Calculated properties

Q: What does r²SCAN + spin-orbit coupling give for negative charge carriers (e⁻) in TlIn₃S₅ (space group C2/m, No. 12)?
A: The thermopower at 900 K for a doping level of 1e+18 cm⁻³ is -703 μV K⁻¹, the thermopower at 900 K for a doping level of 1e+19 cm⁻³ is -505 μV K⁻¹, the thermopower at 900 K for a doping level of 1e+20 cm⁻³ is -310 μV K⁻¹ and the thermopower at 900 K for a doping level of 1e+21 cm⁻³ is -132 μV K⁻¹.

Task: estimate the r²SCAN + spin-orbit coupling result for negative charge carriers (e⁻) in Ba₂Ag₂SbP (space group P6̄m2, No. 187) (remark: The undoped crystal's own electrons and holes change the coefficient by 10 μV/K or more up to 10¹⁸ per cm³ at 300 K, up to 10²⁰ at 600 K and up to 10²⁰ at 900 K, and the second set's often at heavier doping and lower temperature too. Those values, of which some even have their sign reversed, hang on the gap, and on giving electrons and holes the same relaxation time. r2SCAN usually makes a gap too narrow. HSE06 gives these bands a gap of 0.38 eV).
Answer: thermopower at 900 K for a doping level of 1e+18 cm⁻³ 5 μV K⁻¹, thermopower at 900 K for a doping level of 1e+19 cm⁻³ -29 μV K⁻¹, thermopower at 900 K for a doping level of 1e+20 cm⁻³ -220 μV K⁻¹ and thermopower at 900 K for a doping level of 1e+21 cm⁻³ -154 μV K⁻¹

Task: estimate the r²SCAN + spin-orbit coupling result for mobile holes (h⁺) in ordered Mg₀.₅Hg₀.₅S (space group P4̄m2, No. 115).
Answer: thermopower at 900 K for a doping level of 1e+18 cm⁻³ 765 μV K⁻¹, thermopower at 900 K for a doping level of 1e+19 cm⁻³ 567 μV K⁻¹, thermopower at 900 K for a doping level of 1e+20 cm⁻³ 371 μV K⁻¹ and thermopower at 900 K for a doping level of 1e+21 cm⁻³ 192 μV K⁻¹

Q: What does HSE06 + spin-orbit coupling give for holes in Ti2Sn3O10 (space group Cmm2)?
A: The thermopower at 900 K for a doping level of 1e+18 cm⁻³ is 695 μV K⁻¹, the thermopower at 900 K for a doping level of 1e+19 cm⁻³ is 497 μV K⁻¹, the thermopower at 900 K for a doping level of 1e+20 cm⁻³ is 301 μV K⁻¹ and the thermopower at 900 K for a doping level of 1e+21 cm⁻³ is 128 μV K⁻¹.

Task: estimate the HSE06 + spin-orbit coupling result for mobile holes (h⁺) in Nb(S₂)(P₂S₆) (space group Cmce, No. 64) (remark: The holes are so heavy that they may hop rather than move in bands, which the calculation assumes).
Answer: thermopower at 900 K for a doping level of 1e+18 cm⁻³ 711 μV K⁻¹, thermopower at 900 K for a doping level of 1e+19 cm⁻³ 512 μV K⁻¹, thermopower at 900 K for a doping level of 1e+20 cm⁻³ 312 μV K⁻¹ and thermopower at 900 K for a doping level of 1e+21 cm⁻³ 89 μV K⁻¹

Task: estimate the r²SCAN + spin-orbit coupling result for mobile holes (h⁺) in smirnite (Bi₂O₂(TeO₃)).
Answer: thermopower at 900 K for a doping level of 1e+18 cm⁻³ 703 μV K⁻¹, thermopower at 900 K for a doping level of 1e+19 cm⁻³ 505 μV K⁻¹, thermopower at 900 K for a doping level of 1e+20 cm⁻³ 308 μV K⁻¹ and thermopower at 900 K for a doping level of 1e+21 cm⁻³ 121 μV K⁻¹

Task: estimate the r²SCAN + spin-orbit coupling result for negative charge carriers (e⁻) in CaNbO₄ (space group P1̄, No. 2).
Answer: thermopower at 900 K for a doping level of 1e+18 cm⁻³ -795 μV K⁻¹, thermopower at 900 K for a doping level of 1e+19 cm⁻³ -597 μV K⁻¹, thermopower at 900 K for a doping level of 1e+20 cm⁻³ -398 μV K⁻¹ and thermopower at 900 K for a doping level of 1e+21 cm⁻³ -202 μV K⁻¹

Q: What does r²SCAN + spin-orbit coupling give for negative charge carriers (e⁻) in Ga₅P₃Se₃ (space group Pmm2, No. 25)?
A: The thermopower at 900 K for a doping level of 1e+18 cm⁻³ is -553 μV K⁻¹, the thermopower at 900 K for a doping level of 1e+19 cm⁻³ is -366 μV K⁻¹, the thermopower at 900 K for a doping level of 1e+20 cm⁻³ is -218 μV K⁻¹ and the thermopower at 900 K for a doping level of 1e+21 cm⁻³ is -114 μV K⁻¹.

Task: estimate the HSE06 + spin-orbit coupling result for negative charge carriers (e⁻) in double perovskite La₂MgTiO₆.
Answer: thermopower at 900 K for a doping level of 1e+18 cm⁻³ -824 μV K⁻¹, thermopower at 900 K for a doping level of 1e+19 cm⁻³ -626 μV K⁻¹, thermopower at 900 K for a doping level of 1e+20 cm⁻³ -428 μV K⁻¹ and thermopower at 900 K for a doping level of 1e+21 cm⁻³ -233 μV K⁻¹

Task: estimate the r²SCAN + spin-orbit coupling result for mobile holes (h⁺) in BaSrAg₂P₂ (space group P3̄m1, No. 164) (remark: The undoped crystal's own electrons and holes change the coefficient by 10 μV/K or more up to 10¹⁹ per cm³ at 600 K and up to 10¹⁹ at 900 K, and the second set's often at heavier doping and lower temperature too. Those values hang on the gap, and on giving electrons and holes the same relaxation time. r2SCAN usually makes a gap too narrow. HSE06 gives these bands a gap of 0.72 eV).
Answer: thermopower at 900 K for a doping level of 1e+18 cm⁻³ 141 μV K⁻¹, thermopower at 900 K for a doping level of 1e+19 cm⁻³ 196 μV K⁻¹ and thermopower at 900 K for a doping level of 1e+20 cm⁻³ 156 μV K⁻¹

Task: estimate the HSE06 + spin-orbit coupling result for negative charge carriers (e⁻) in MgIn₂Te₄ (space group I4̄, No. 82).
Answer: thermopower at 900 K for a doping level of 1e+18 cm⁻³ -577 μV K⁻¹, thermopower at 900 K for a doping level of 1e+19 cm⁻³ -387 μV K⁻¹, thermopower at 900 K for a doping level of 1e+20 cm⁻³ -236 μV K⁻¹ and thermopower at 900 K for a doping level of 1e+21 cm⁻³ -121 μV K⁻¹

Q: What does HSE06 + spin-orbit coupling give for mobile holes (h⁺) in ordered ZnTe₀.₁₂₅Se₀.₈₇₅ (space group F4̄3m, No. 216)?
A: The thermopower at 900 K for a doping level of 1e+18 cm⁻³ is 642 μV K⁻¹, the thermopower at 900 K for a doping level of 1e+19 cm⁻³ is 445 μV K⁻¹, the thermopower at 900 K for a doping level of 1e+20 cm⁻³ is 253 μV K⁻¹ and the thermopower at 900 K for a doping level of 1e+21 cm⁻³ is 96 μV K⁻¹.

Q: What does HSE06 + spin-orbit coupling give for negative charge carriers (e⁻) in sulvanite Cu₃NbS₄?
A: The thermopower at 900 K for a doping level of 1e+18 cm⁻³ is -748 μV K⁻¹, the thermopower at 900 K for a doping level of 1e+19 cm⁻³ is -550 μV K⁻¹, the thermopower at 900 K for a doping level of 1e+20 cm⁻³ is -352 μV K⁻¹ and the thermopower at 900 K for a doping level of 1e+21 cm⁻³ is -162 μV K⁻¹.

Q: What does r²SCAN + spin-orbit coupling give for negative charge carriers (e⁻) in ZrTe₅ (space group Cm, No. 8) (remark: The undoped crystal's own electrons and holes change the coefficient by 10 μV/K or more up to 10¹⁸ per cm³ at 300 K, up to 10¹⁹ at 600 K and up to 10²⁰ at 900 K, and the second set's often at heavier doping and lower temperature too. Those values, of which some even have their sign reversed, hang on the gap, and on giving electrons and holes the same relaxation time. r2SCAN usually makes a gap too narrow. HSE06 gives these bands a gap of 0.29 eV)?
A: The thermopower at 900 K for a doping level of 1e+18 cm⁻³ is 3 μV K⁻¹, the thermopower at 900 K for a doping level of 1e+19 cm⁻³ is -43 μV K⁻¹, the thermopower at 900 K for a doping level of 1e+20 cm⁻³ is -215 μV K⁻¹ and the thermopower at 900 K for a doping level of 1e+21 cm⁻³ is -114 μV K⁻¹.

Q: What does HSE06 + spin-orbit coupling give for negative charge carriers (e⁻) in C₂H₃CuN₄S (space group P2₁/c, No. 14) (remark: The electrons are so heavy that they may hop rather than move in bands, which the calculation assumes)?
A: The thermopower at 900 K for a doping level of 1e+18 cm⁻³ is -818 μV K⁻¹, the thermopower at 900 K for a doping level of 1e+19 cm⁻³ is -620 μV K⁻¹, the thermopower at 900 K for a doping level of 1e+20 cm⁻³ is -421 μV K⁻¹ and the thermopower at 900 K for a doping level of 1e+21 cm⁻³ is -220 μV K⁻¹.

Task: estimate the r²SCAN + spin-orbit coupling result for negative charge carriers (e⁻) in PtSe₂ (space group R3̄m, No. 166) (remark: The undoped crystal's own electrons and holes change the coefficient by 10 μV/K or more up to 10¹⁹ per cm³ at 600 K and up to 10²⁰ at 900 K, and the second set's often at heavier doping and lower temperature too. Those values hang on the gap, and on giving electrons and holes the same relaxation time. r2SCAN usually makes a gap too narrow. HSE06 gives these bands a gap of 0.76 eV).
Answer: thermopower at 900 K for a doping level of 1e+18 cm⁻³ -200 μV K⁻¹, thermopower at 900 K for a doping level of 1e+19 cm⁻³ -263 μV K⁻¹, thermopower at 900 K for a doping level of 1e+20 cm⁻³ -318 μV K⁻¹ and thermopower at 900 K for a doping level of 1e+21 cm⁻³ -152 μV K⁻¹

Q: What does r²SCAN + spin-orbit coupling give for negative charge carriers (e⁻) in BaCa₂Te₃ (space group P3̄m1, No. 164)?
A: The thermopower at 900 K for a doping level of 1e+18 cm⁻³ is -631 μV K⁻¹, the thermopower at 900 K for a doping level of 1e+19 cm⁻³ is -434 μV K⁻¹, the thermopower at 900 K for a doping level of 1e+20 cm⁻³ is -241 μV K⁻¹ and the thermopower at 900 K for a doping level of 1e+21 cm⁻³ is -80 μV K⁻¹.

Q: What does r²SCAN + spin-orbit coupling give for mobile holes (h⁺) in Sb₂TeSe₂ (space group R3m, No. 160) (remark: The undoped crystal's own electrons and holes change the coefficient by 10 μV/K or more up to 10¹⁹ per cm³ at 600 K and up to 10²⁰ at 900 K, and the second set's often at heavier doping and lower temperature too. Those values hang on the gap, and on giving electrons and holes the same relaxation time. r2SCAN usually makes a gap too narrow. HSE06 gives these bands a gap of 0.32 eV)?
A: The thermopower at 900 K for a doping level of 1e+18 cm⁻³ is 63 μV K⁻¹, the thermopower at 900 K for a doping level of 1e+19 cm⁻³ is 174 μV K⁻¹, the thermopower at 900 K for a doping level of 1e+20 cm⁻³ is 274 μV K⁻¹ and the thermopower at 900 K for a doping level of 1e+21 cm⁻³ is 122 μV K⁻¹.

Task: estimate the HSE06 + spin-orbit coupling result for mobile holes (h⁺) in langasite-type Sr₃Al₃NbSi₂O₁₄.
Answer: thermopower at 900 K for a doping level of 1e+18 cm⁻³ 814 μV K⁻¹, thermopower at 900 K for a doping level of 1e+19 cm⁻³ 615 μV K⁻¹, thermopower at 900 K for a doping level of 1e+20 cm⁻³ 417 μV K⁻¹ and thermopower at 900 K for a doping level of 1e+21 cm⁻³ 217 μV K⁻¹

Q: What does r²SCAN + spin-orbit coupling give for mobile holes (h⁺) in corundum-type Mg₄Ta₂O₉ (space group P3̄c1, No. 165)?
A: The thermopower at 900 K for a doping level of 1e+18 cm⁻³ is 835 μV K⁻¹, the thermopower at 900 K for a doping level of 1e+19 cm⁻³ is 637 μV K⁻¹, the thermopower at 900 K for a doping level of 1e+20 cm⁻³ is 438 μV K⁻¹ and the thermopower at 900 K for a doping level of 1e+21 cm⁻³ is 240 μV K⁻¹.

Task: estimate the HSE06 + spin-orbit coupling result for mobile holes (h⁺) in CdSe (space group P6₃mc, No. 186).
Answer: thermopower at 900 K for a doping level of 1e+18 cm⁻³ 649 μV K⁻¹, thermopower at 900 K for a doping level of 1e+19 cm⁻³ 451 μV K⁻¹, thermopower at 900 K for a doping level of 1e+20 cm⁻³ 257 μV K⁻¹ and thermopower at 900 K for a doping level of 1e+21 cm⁻³ 106 μV K⁻¹

Task: estimate the r²SCAN + spin-orbit coupling result for holes in CdGaSbS (space group R3m) (remark: The undoped crystal's own electrons and holes change the coefficient by 10 μV/K or more up to 10¹⁸ per cm³ at 600 K and up to 10¹⁹ at 900 K, and the second set's often at heavier doping and lower temperature too. Those values hang on the gap, and on giving electrons and holes the same relaxation time. r2SCAN usually makes a gap too narrow. HSE06 gives these bands a gap of 0.68 eV).
Answer: thermopower at 900 K for a doping level of 1e+18 cm⁻³ 55 μV K⁻¹, thermopower at 900 K for a doping level of 1e+19 cm⁻³ 290 μV K⁻¹ and thermopower at 900 K for a doping level of 1e+20 cm⁻³ 158 μV K⁻¹

Q: What does HSE06 + spin-orbit coupling give for negative charge carriers (e⁻) in K₂PdCl₄ (space group P4/mmm, No. 123)?
A: The thermopower at 900 K for a doping level of 1e+18 cm⁻³ is -692 μV K⁻¹, the thermopower at 900 K for a doping level of 1e+19 cm⁻³ is -494 μV K⁻¹, the thermopower at 900 K for a doping level of 1e+20 cm⁻³ is -298 μV K⁻¹ and the thermopower at 900 K for a doping level of 1e+21 cm⁻³ is -114 μV K⁻¹.

Task: estimate the r²SCAN + spin-orbit coupling result for electrons in BaSr3O4 (space group Cmmm).
Answer: thermopower at 900 K for a doping level of 1e+18 cm⁻³ -655 μV K⁻¹, thermopower at 900 K for a doping level of 1e+19 cm⁻³ -457 μV K⁻¹, thermopower at 900 K for a doping level of 1e+20 cm⁻³ -265 μV K⁻¹ and thermopower at 900 K for a doping level of 1e+21 cm⁻³ -104 μV K⁻¹